InWO4 [P2/c, No. 13] by r²SCAN → enthalpy of formation -2.01 eV per atom